DFT results

- clean Pt(111) single-crystal surface, ordered monolayer of the alkyne C6H10 (R-C≡CH → RCC* + ½ H2, R = butyl), molecular coverage 3.75 nm⁻², 1 per periodic cell: optB88-vdW on rev-vdW-DF2 geometries (remark: this kind of calculation missed its lab check; such changes were mostly too negative; noisy by about 0.05 eV) coating-induced work function change -2.30 eV
- amorphous indium zinc oxide with an atomic In:Zn ratio of 5:1, O atom (bonded to 3 In; 3.73 Å from the defect) at interstitial H (charge -1; as a hydroxyl; nearest metals Zn at 2.2 Å, In at 2.3 Å, In at 2.6 Å, In at 2.8 Å and In at 3.4 Å): LAK on r²SCAN geometries (remark: such values missed their lab check; a learned potential made the glass; it may ionize in a larger cell; metals trap two of the electrons, and in HSE06 such forms are almost never as stable as charge +1) ¹⁷O quadrupolar coupling constant C_Q 4.19 MHz
- the reaction Ti(CH3)2Cp2* → Ti(cyclo[CCHCHCHCH])(CH3)2(Cp)* + H* on Si-terminated C54-TiSi2(111) precovered with 8.8 Si per nm², 1.82 nm² cell: rev-vdW-DF2 (remark: this method missed its lab check on clean surfaces' barriers; a pose with a barely broken bond is lower; an adsorbed state may be short-lived; the search may have missed a lower arrangement of the layer) transition-state energy relative to the adsorbed reactant 0.84 eV
- the reaction H2O* → OH* + H* on Si-terminated MnP-type RhSi(011) (axes b < a < c) precovered with 12.6 Si per nm², 1.58 nm² cell: optB88-vdW//rev-vdW-DF2 (remark: the same calculation in rev-vdW-DF2 missed its lab check on clean surfaces' barriers; the surface itself rearranges; the layer rearranges into a higher form than its reference, and a lower one may exist; the search may have missed a lower arrangement of the layer) transition-state energy relative to the adsorbed reactant 0.18 eV, reverse Ea relative to isolated adsorbed products 1.30 eV, transition-state level on the energy profile, with the gas-phase reactant as zero -0.27 eV, coverage-induced shift of the transition-state energy from its clean-surface value, both relative to the gas phase 0.03 eV
- reaction AlCpI2* → AlCpI* + I* on Al/Cu-terminated η2-CuAl(001) (axes b < c < a): optB88-vdW//rev-vdW-DF2 (remark: this method puts whole depositions too far uphill; an adsorbate's ring lies on the surface, and has nearly left its metal; an adsorbate has partly split) reaction energy for separately adsorbed reactants and products 0.42 eV
- 4H-silicon carbide, vanadium at the Si position complexed with a C antisite on the Si site, 4H polytype, charge 0, C1 symmetry, local vibrational mode: the 3rd highest of 6, mostly of atoms other than the defect's C, in a phonon gap: r2SCAN fraction of the mode's kinetic energy on a nearby V atom 0.02
- CaF2 in Fm-3m, Pb on Ca's site: r²SCAN with HSE06 band edges (remark: spin-orbit coupling matters here, and is left out; the host's gap may be too narrow) transition level ε(0/2-) measured from the VBM 8.41 eV, transition level ε(0/2-) measured down from the CBM 1.04 eV
- Ga2O3 (amorphous), O atom (bonded to 3 Ga at 1.88 to 1.92 Å), melt-quench model no. 6, without defects: r²SCAN with semicore states (remark: such values missed their lab check; a learned potential made the glass) ¹⁷O quadrupolar coupling constant C_Q 6.33 MHz
- fluorinated (-111) surface of monoclinic HfO2 with 18.3 F atoms per nm², reaction Hf* + 4 F* + 4 SiBr4(g) → Hf vacancy + HfBr4(g) + 4 SiFBr3(g) at a top Hf atom (originally bonded to 6 F; already out on the surface, 6.3 Å from its lattice site), with surface reconstruction, 1.31 nm² surface cell: ωB97M-V//r²SCAN+rVV10 (remark: r2SCAN+rVV10 missed its lab check on which materials etch; the surface has many rebuilt forms, and lower ones may exist; the surface is metastable, as it has a lower form) overall reaction energy per atom removed 1.22 eV
- alpha-quartz silica in No. 154, B_{i} center, M_tot = 0 μ_B at q = +1, M_tot = 1 μ_B at q = 0, metastable state at q = +1: DD-r²SCAN + one-dimensional multiphonon theory with HSE06 coupling (remark: one charge is never the lowest (negative U); from an extrapolated curve; other routes probably dominate; such values missed their lab check badly, and real capture can be far faster) direct nonradiative multiphonon electron capture cross section at T = 300 K, initial charge state +1 1.3e-22 cm²
- monoclinic zirconia in No. 14, Tc_{Zr} center, charge 0, spin 3/2, about C1 symmetry, nucleus: Zr with 7 O at 2.05 to 2.26 Å, 3.19 Å from the atom with the most spin: HSE06 (remark: hardly checked against measurements for such a metal; the isotropic part is numerically unsure by about 3 MHz; the isotropic part lacks core polarization) ⁹¹Zr hyperfine interaction tensor eigenvalue closest to zero -5.71 MHz, intermediate-magnitude principal value of the ⁹¹Zr hyperfine tensor -6.23 MHz, largest-magnitude principal value of the ⁹¹Zr hyperfine tensor -7.78 MHz
- GaAlAs2 (P-4m2) at a substitutional Be doping level of 1.4×10²¹/cm³ (12.5% of Al positions), ordered alloy supercell, periodic charge-neutral doping, pristine r2SCAN lattice constants, SOC not included: LAK on r²SCAN geometries (remark: not checked against measurements) hole Fermi energy Ev − EF of the undoped host at equal hole density in the rigid-band approximation 0.285 eV, DOS(EF) of the pristine host under equivalent rigid-band hole doping 7.7e+21 per eV per cm³
- N diffusion toward the bulk at the Si-terminated ZrSi2(021) surface, axes c < a < b, the most weakly bound atom of an adsorbed layer of 9.8 N atoms/nm² (6 per cell), with the others left on the surface, from its most stable site up to 2.58 Å deep to that 2.58 to 5.16 Å deep: RPBE + harmonic transition-state theory on rescaled rev-vdW-DF2 geometries and vibrations (remark: not checked against measurements; the layer reconstructs the surface, and other reconstructions may be lower; metastable, as a structure with one of the layer's atoms under the surface lies lower) log₁₀ k (T = 200 °C, k in s⁻¹) -10.8, log₁₀ k (T = 300 °C, k in s⁻¹) -6.6, log₁₀ k (T = 400 °C, k in s⁻¹) -3.7
- the aqueous cleavage of the Si-O bond of Si(NH2)3-OSiH3 (a cluster model of silicon oxynitride) by H3PO4 with H3O⁺, 3 further explicit waters, etchant at 1 mol/L, its parts already together, an alternative to the lowest path found, associative path: ωB97M-V/C-PCM//B3LYP-D4 (remark: this method missed its lab check; a structure keeps a stray imaginary mode) maximum Gibbs energy rise from the reactants or any minimum to a later transition state at 25 °C 79.4 kJ mol⁻¹
- bare InP(110), intact adsorbed AsH3, coverage 0.68 per nm²: r²SCAN on r²SCAN+rVV10 geometries change in the vacuum energy level from the adsorbate-free to the adsorbate-covered surface -0.44 eV
- wurtzite AlN in P63mc, Ga on Al's site next to a vacancy of Al, net spin 2 μB at charge +1 and 3 μB at charge 0: HSE06 (remark: may be a broken-symmetry spin state; such energies were too low in their lab check) vertical transition energy for radiative electron capture, initial charge state +1 4.14 eV, vertical electron photoionization energy of the defect in charge state 0 5.03 eV, vertical transition energy for radiative hole capture, initial charge state 0 0.56 eV, vertical absorption energy for exciting a valence band electron to the defect at charge +1 1.45 eV